Computed values

1. SiC (P63mc), Al on Si's site at the Si core of the basal 90° Shockley partial, 4H polytype, Burgers vector 1/3⟨1-100⟩, line along ⟨11-20⟩, glide plane (0001), core structure: glide set, with the single-period reconstruction, one defect per 12.3 Å of line: r²SCAN distance from Al to its nearest atom (in the bulk, charge -1) 1.97 Å, Löwdin charge of Al (in the bulk, charge -1) 0.83 e